Within PBE0-D3(BJ)//ωB97X-D3(BJ), a ligand-transfer intermediate in the gas-phase reaction WF6 + Al(CH3)2Cl → WClF5 + Al(CH3)2F (singlet state, old and new bonds both present) (remark: not checked against measurements) is found to have a relative enthalpy ΔH at 298 K (isolated reactants taken as zero) of -17.3 kJ mol⁻¹.
An H atom (neighbours Zn at 1.66 Å (which has 4 O); nearest O at 2.66 and 2.68 Å) with the most spin in its sphere at interstitial H (charge 0; as H on metal; nearest metals Zn at 1.7 Å, Ga at 3.0 Å, Zn at 3.4 Å, In at 3.4 Å and In at 3.5 Å) in amorphous In-Ga-Zn oxide (In:Ga:Zn = 2:1:2) was studied in LAK on r2SCAN geometries (remark: a learned potential made the glass; the structure isn't a minimum in HSE06; this form is never the stable one in HSE06), where its isotropic part of the ¹H hyperfine tensor equals 919 MHz, its principal hyperfine parameter Aii of ¹H (smallest in magnitude) equals 917 MHz, its A_mid(¹H) (hyperfine principal value of intermediate magnitude) equals 918 MHz and its A_max(¹H) (hyperfine principal value of largest magnitude) equals 920 MHz.
A pair made of a Hf substitutional on In and a Mg substitutional on Zn in InGaZnO4 (indium gallium zinc oxide) (P2/m, no. 10) (Ga and Zn ordered in rows, charge +1, on the In site with 6 O at 2.17 to 2.23 Å, atom: O with 1 Ga at 1.88 Å, 1 Mg at 1.98 Å, 1 Zn at 2.01 Å and 1 Hf at 2.33 Å, 2.0 Å from the defect) was studied in PBEsol ΔSCF on r2SCAN geometries (remark: such values missed their lab check), where its O 1s core-level shift relative to the same site in the perfect crystal equals 0.32 eV and its O 1s binding energy minus its site-averaged value in the defect-free lattice equals 0.42 eV.
A pair made of an interstitial F atom and an interstitial H atom in monoclinic hafnium(IV) oxide (P21/c, no. 14) (μ_tot(q = +1) = 1 μB, μ_tot(q = 0) = 0 μB) was studied in HSE06 (remark: such values missed their lab check), where its effective phonon frequency ħΩ for charge state +1 in the +1/0 configuration coordinate diagram equals 29 meV, its E_rel (q = 0, from the q = +1 geometry) equals 1.68 eV, its mean number of phonons emitted (Huang–Rhys factor) on relaxing in charge state 0 from the charge +1 geometry equals 48, its effective phonon frequency ħΩ for charge state 0 in the +1/0 configuration coordinate diagram equals 32 meV and its PL FWHM (0 K, electron capture, initial charge +1) equals 0.61 eV.
Within transition-state theory on RPBE with r2SCAN+rVV10's prefactor, a single Ag adatom at a close-packed step of W(110) (remark: the same calculation in r2SCAN+rVV10 missed its lab check on barriers; only a scale, as the barrier is under 3 kT) is found to have an adatom jump rate per path on the terrace at 400 °C of 7.2e+10 s⁻¹.
Within CCSD(T)//ωB97X-D3(BJ), the unimolecular gas-phase decomposition of Mo(CO) to Mo + CO (remark: not checked against measurements) is found to have a bond dissociation energy at 0 K of 0.30 eV.
Within PBEsol, Mo_5/graphene (putative global minimum, unreacted with the surface) (remark: the same calculation in r2SCAN+rVV10 missed its lab check; the program warned about an electronic state) is found to have a binding energy per atom relative to isolated adatoms (positive = bound) of 3.57 eV, an E_(N−1) + E1 − EN (adsorbed clusters and isolated adatom) of 4.51 eV, a formation energy per atom relative to the bulk metal of 3.14 eV, an Eb/n relative to isolated gas-phase atoms (positive = bound) of 3.98 eV and a dissociation energy into adsorbed 3-atom and 2-atom clusters of 4.80 eV.
Within r2SCAN+rVV10, H-passivated Si(111) slab, one H per top Si atom, with 2.6 HCl per square nanometre adsorbed on it (1.15 nm² supercell) (remark: a rebuilt layer, which a real surface needn't reach) is found to have a mean Bader charge before modification of surface Si bonded to 1 H of the added atoms of -0.01 e, a Q_Bader (mean, after modification) of surface Si bonded to 1 added H of 0.65 e, a ⟨d(Si–Si)⟩ of the intact back bonds before modification for surface Si bonded to 1 of the added H atoms of 2.351 angstrom and an average length of the unbroken Si–Si back bonds after surface modification, for surface Si atoms with 1 added H attached of 2.338 angstrom.
the loss of one F atom from adsorbed SiH2F to the Ru(0001) surface, leaving SiH2* and F* was studied in harmonic transition-state theory on rev-vdW-DF2 (remark: this method missed its lab check on barriers), where its log10 k_fwd (s⁻¹) at 200 °C equals -2.7, its log10 k_fwd (s⁻¹) at 300 °C equals 0.0, its log10 k_fwd (s⁻¹) at 400 °C equals 1.9 and its log10 kb (s⁻¹ per site, unit coverages) at 300 °C equals 9.5.
Within r2SCAN+rVV10, Co_1 on Cu(110) (remark: this method missed its lab check on metal adatoms) is found to have an adsorption energy relative to the free atom (negative = bound) of -3.781 eV.
Within ωB97X-D3(BJ), gaseous Ir(hfac)(cod)⁺ (doublet, cation of: (1,5-cyclooctadiene)(hexafluoroacetylacetonato)iridium) is found to have an Ir–O interatomic distance (central atom to ligand) of 2.028 angstrom, a distance from the Ir centre to the nearest ligand C atom of 2.146 angstrom, a maximum Ir–C distance (central atom to ligand) of 2.151 angstrom, an angle O-Ir-O of 90 deg and a O-Ir-cod angle of 135 degrees.
Within harmonic transition-state theory on RPBE//rev-vdW-DF2, the reaction MoCp2* + O* → Mo(cyclo[CCHCHCHCH])(Cp)* + OH* on Mo(321) (remark: the barrier may be far too high, as the path may not begin at the reactant's lowest pose) is found to have a log10 of the forward rate coefficient in s⁻¹ per surface site at 200 °C, for unit coverages of the reactants of -4.6, a log10 of the forward rate coefficient in s⁻¹ per surface site at 300 °C, for unit coverages of the reactants of -1.6, a log10 of the forward rate coefficient in s⁻¹ per surface site at 400 °C, for unit coverages of the reactants of 0.5 and a log10 kb (s⁻¹ per site, unit coverages) at 300 °C of -4.8.
the decomposition AlH3* → AlH2* + H* over Al-terminated γ-TiAl(110) was studied in r2SCAN+rVV10//rev-vdW-DF2 (remark: this method puts whole depositions too far uphill; the slab's lower magnetic state isn't used), where its ΔE of reaction with adsorbates at infinite separation equals -0.47 eV.
A neutral P atom on Si's site in clean Si(001)-(2×1) surface (2.36 nm² supercell) was studied in r2SCAN+rVV10, where its average distance from the phosphorus atom in the uppermost atomic layer to the host atoms bonded to it equals 2.31 angstrom, its bond length averaged over all bonds from a second-atomic-layer P atom to the host lattice equals 2.33 angstrom, its mean length of the P atom's bonds to the host (in the third atomic layer (between the dimer rows)) equals 2.37 Å, its mean length of the P atom's bonds to the host (in the third atomic layer (under a dimer row)) equals 2.31 Å, its mean length of the P atom's bonds to the host (in the fourth atomic layer (between the dimer rows)) equals 2.37 Å and its mean length of the P atom's bonds to the host (in the fourth atomic layer (under a dimer row)) equals 2.32 Å.
B on Sb's site in zinc-blende GaSb (F-43m) was studied in DD-RSH-CAM (remark: a further charge may be stable), where its highest thermodynamically stable charge state equals 0.00 e and its minimum stable charge state equals -2 e.
A pair made of a N substitutional on O and an interstitial F atom in low quartz (silicon(IV) oxide) (charge -1, spin 1/2, about C1 symmetry, nucleus: Si with 3 O at 1.66 to 1.72 Å, 1 F at 1.72 Å and 1 N at 1.73 Å, 1.73 Å from the atom with the most spin) was studied in HSE06 (remark: the isotropic part lacks core polarization), where its ²⁹Si a_iso equals 33.0 MHz and its ²⁹Si dipolar hyperfine coupling T (A∥ = a_iso + 2T) equals -0.95 MHz.
Within ωB97M-V/SMD//B3LYP-D4 with 12 explicit outer waters, aqueous [Ge(OH)2(H2O)] (trigonal pyramidal, singlet) is found to have a mean sum of IAO partial charges on the outer water molecules of 0.00 e.
Within PBEsol on HSE06 geometries, the C self-interstitial in 4H-carborundum (4H polytype, charge 0, spin 1, about Cs symmetry, nucleus: C with 4 Si at 1.85 to 1.91 Å, 3.75 Å from the atom with the most spin, mean of 4 alike) is found to have an A_iso(¹³C) of 17.8 MHz, a dipolar part of the ¹³C hyperfine interaction, (A∥ − A_iso)/2 of 1.60 MHz and a Voronoi spin population of the atom of 0.035 electrons.
Within ωB97X-D3(BJ), gaseous MoCl3(OMe) (name: trichloro(methoxo)molybdenum) is found to have a distance from the Mo centre to the nearest ligand Cl atom of 2.246 angstrom, a maximum Mo–Cl distance (central atom to ligand) of 2.255 angstrom, a d(Mo–O) of 1.823 angstrom, a min ∠Cl-Mo-Cl of 102 deg, a max. bond angle Cl-Mo-Cl of 117 deg and a minimum Cl-Mo-O angle of 107 deg.
the aqueous complexation reaction [Cu(H2O)6]2+ + CH4N2O = [Cu(CH4N2O)(H2O)5]2+ + H2O (ligand, in any protonation state: urea) was studied in PBE0-D3(BJ)/SMD//B3LYP-D4 with 12 explicit outer waters (remark: the same calculation in ωB97M-V/SMD missed its lab check; the method's mean absolute error on like measurements is 2.2 log units), where its log K for binding at 25 °C equals 0.8.
Within PBEsol, yttrium-doped wurtzite AlN (16.7% of cation sites) ((0001) film with εxx = εyy = +2% in the film plane, one Al40Y8N48 SQS supercell, all dipoles reversed together via the layered hexagonal structure) is found to have a c-axis spontaneous polarization, half the polarization change on switching of 107.9 μC/cm2.
inward transport of hydrogen atoms at the (111)-oriented rhodium surface (the most weakly bound atom of an adsorbed layer of 14.2 H atoms/nm² (8 per cell), with the others left on the surface, from its most stable site up to 2.15 Å deep to that 2.15 to 4.3 Å deep, no tunneling) was studied in BEEF-vdW + harmonic transition-state theory on rescaled rev-vdW-DF2 geometries and vibrations (remark: not checked against measurements), where its log₁₀[k(200 °C)/s⁻¹] equals 7.2, its log₁₀[k(300 °C)/s⁻¹] equals 8.2 and its log₁₀[k(400 °C)/s⁻¹] equals 8.9.
Within PBEsol on HSE06 geometries, interstitial H (charge +1; 1.7 Å into the amorphous Si4O5N2 from the interface; nearest its centre are H at 0.0 Å, N at 1.0 Å and O at 2.0 Å) in a stack of (001)Si/Si4O5N2 structure (remark: atoms' shifts narrowly missed their lab check; one small model of the interface) is found to have an initial-state contribution to the defect-induced Si 2p binding-energy shift of an atom 3.3 Å from the defect's center of 0.64 eV.
the first transition state in the aqueous cleavage of the Si-H bond of SiH(SiH3)2-H (a cluster model of silicon) by HF2⁻ (2 further explicit waters, etchant at 1 mol/L, associative path; at this point: Si-F forms) was studied in B3LYP-D4/C-PCM, where its r(Si–H_leaving) equals 1.532 angstrom, its magnitude of the imaginary vibrational frequency equals 94 cm^-1, its incipient Si–F bond length equals 2.264 angstrom and its ∠(incoming group···central atom–leaving group) equals 178 deg.
the TiSi2(131) surface step TiI2(ad) → TiI(ad) + I(ad) (Strukturbericht C54, Si/Ti-terminated, cell edges a < b < c) was studied in RPBE//rev-vdW-DF2 (remark: this method puts whole depositions too far uphill), where its ΔE of reaction with adsorbates at infinite separation equals 0.63 eV.
the reaction Ni(iPr-dad)2* → Ni(iPr-dad)* + iPr-dad* on Si-terminated NiSi2(111) (iPr-dad: 1,4-diisopropyl-1,4-diazabutadiene) was studied in RPBE//rev-vdW-DF2 (remark: the path may rise further; only an estimate, as no saddle converged), where its ETS − E(gas-phase reactant) equals 1.41 eV.
An O atom (bonded to 3 Ga; 3.31 Å from the defect) (the higher in shift of 2 such) at an O vacancy holding one H (charge -1; as H on metal; the missing O was bonded to 3 Ga; nearest metals Ga at 1.7 Å, Ga at 1.9 Å, Ga at 2.3 Å, Ga at 3.4 Å and Ga at 3.6 Å) in amorphous Ga2O3 was studied in r2SCAN (remark: not checked against measurements; a learned potential made the glass; metals trap two of the electrons, and in HSE06 such forms are almost never as stable as charge +1; without the cell's charged background, about 0.2 eV higher per unit of positive charge; with the core hole its sign may differ), where its initial-state oxygen 1s core-electron binding energy minus its mean value in the film without defects equals 0.13 eV and its O 1s binding energy shift in the initial-state approximation, relative to the same atom without the defect equals -0.12 eV.
Within r2SCAN, hydrogen interstitial defect in amorphous In-Ga-Zn oxide of metal composition In:Ga:Zn = 5:1:3 (charge state q = -1, hydroxyl with r(O–Zn) = 2.06 Å, r(O–In) = 2.17, 2.39 Å and r(H···O) = 1.51 Å to the next O) (remark: a learned potential made the glass; this method's wavenumbers just missed their lab check) is found to have an O-H stretching mode frequency (harmonic) of 2688 cm^-1, an O–H distance of 1.015 angstrom and a QTAIM charge of H of 0.62 e.
Within r2SCAN with HSE06 band edges, a C substitutional on As in zinc-blende gallium monoarsenide (F-43m, no. 216) (remark: this method missed its lab check) is found to have a highest thermodynamically stable charge state of 0.00 e and a minimum stable charge state of -1 e.
the reaction CCCCC* → CCC* + C2* on Si-terminated IrSi(011) (axes b < a < c) was studied in RPBE//rev-vdW-DF2 (remark: not checked against measurements), where its ΔE of reaction with adsorbates at infinite separation equals 0.49 eV.
An O atom (bonded to 3 In and 1 Zn at 2.00 to 2.29 Å) in amorphous indium zinc oxide with an atomic In:Zn ratio of 5:1 (undefected host, quenched structure no. 1) was studied in HSE06 on r2SCAN geometries (remark: such values missed their lab check; a learned potential made the glass), where its ¹⁷O C_Q equals -2.43 MHz.
Within PBE0-D3(BJ)//ωB97X-D3(BJ), gaseous Mo(NtBu)F2⁻ (doublet, anion of: (tert-butylimido)difluoromolybdenum) is found to have a quartet-state electronic energy with respect to the doublet state of 0.22 eV.